Crystal, Symmetry, Case, Method, Remark, Isotropic hf interaction constant a of ⁶⁹Ga [MHz], Axial hyperfine coupling constant b of ⁶⁹Ga (with A∥ = a + 2b) [MHz]
wurtzite GaN, P63mc, "As on N's site next to Ca on Ga's site, charge 0, spin 1/2, about C3v symmetry, nucleus: Ga with 3 N at 1.91 to 1.95 Å and 1 As at 2.28 Å, 2.28 Å from the atom with the most spin, mean of 3 alike", PBEsol on HSE06 geometries, the isotropic part lacks core polarization, -35.6, 2.51